formula  space group  theory  result
Sr3LuIrO6  R-3c  r2SCAN  density 7.75 g/cc; formation energy with respect to competing phases -6 meV per atom; cohesive energy per atom 5.82 eV atom⁻¹
AlSiTe  R-3m  Boltzmann equation in r2SCAN+rVV10  r2SCAN BTE coherent share of κ_lat at 300 K 0.20 %; ratio of maximum to minimum directional lattice thermal conductivity at 300 K from the Boltzmann transport equation with the r2SCAN functional 14.33; 300 K lattice thermal conductivity (LTC) in the lowest-κ direction from r2SCAN Boltzmann transport calculations 2.20 W m⁻¹ K⁻¹; average frequency-normalised phonon linewidth at 300 K (Boltzmann transport, r2SCAN) 0.48 %; direction-averaged lattice thermal conductivity κL at 300 K from dispersion-corrected r2SCAN 21.7 W m⁻¹ K⁻¹
Ga3AlP4  P-43m  HSE06  theoretical band gap 2.3 eV
CdZn4O5  I-4m2  an optimally tuned hybrid (PBE-based, with a spin-orbit correction)  offset of the lowest direct gap above the band gap, calculated with the optimally tuned hybrid 0.00 eV